DFT results

surface-fluorinated monoclinic HfO2(001) bearing 7.6 bridging fluorine atoms per square nanometer, surface Hf atom (bonded to 4 O and 2 F, and to F of the adsorbate; 0.9 Å below the adsorbate-free surface's top heavy atom) beside intact adsorbed SiF4, surface coverage 0.95 nm⁻² by r2SCAN on r2SCAN+rVV10 geometries (remark: one of several forms of this termination; the surface is metastable, as it has a lower form; at best metastable, as a reacted form is lower) → Bader charge of Hf (ground state) 2.70 e, Bader charge of Hf (with the core hole, counting its charge) 2.88 e